Within GGA-PBEsol, ZnPbSSe in P3m1, No. 156 is found to have a computed minimum vertical band gap of 1.416 eV.